{"compound": "ruthenium aluminide (110)/pentatitanium trisilicide (10-10) interface", "method": "r²SCAN+rVV10", "work of separation W_sep [J m⁻²]": 4.99, "minimum atom–atom distance between film and substrate [angstrom]": 2.30, "work function difference (film minus the substrate) [eV]": 0.19}